Within SCAN, V3Se4 (C2/m, monoclinic) is found to have a magnetic moment per atom of 0.97 μ_B/atom.
MgMn2F6 (R-3, rhombohedral) was studied in TM, where its magnetic moment per atom equals 1.11 μ_B/atom.
YScMn2CSi2 (Cm, monoclinic) was studied in optB88-vdW, where its magnetic moment per atom equals 0.24 μ_B/atom.
Mn2FePdNi2 (P4mm) was studied in GGA-PBEsol, where its magnetic moment per atom equals 1.96 μ_B/atom.
The (100) facet of MgSnFeF6 (C2, monoclinic) (10.5 Å slab) was studied in HSE12s, where its magnetic moment per atom equals 0.44 μ_B/atom.
CuPtF6 (R-3) was studied in r²SCAN+rVV10, where its magnetic moment per atom equals 0.12 μ_B/atom.
Within optPBE-vdW, the (100) facet of U2Co2Sn (P4/mbm, tetragonal) (3.6 Å slab) is found to have a magnetic moment per atom of 0.92 μ_B/atom.
The (10-10) surface of Ti2FeAl3 (P63/mmc) (13.1 Å film) was studied in DFT-LDA, where its magnetic moment per atom equals 0.02 μ_B/atom.
A (0001) slab of Ni2Sn3 (approx. thickness 11 Å, Co instead of the outermost Ni) was studied in r²SCAN, where its magnetic moment per atom equals 0.22 μ_B/atom.
Within HSE, VTl2F4 (I4/mmm, tetragonal) is found to have a magnetic moment per atom of 0.43 μ_B/atom.
WCrFeAl (F-43m, cubic) was studied in GGA-PBEsol, where its magnetic moment per atom equals 0.24 μ_B/atom.
Ti4CrWGa4 (P4/m, tetragonal) was studied in AM05, where its magnetic moment per atom equals 0.25 μ_B/atom.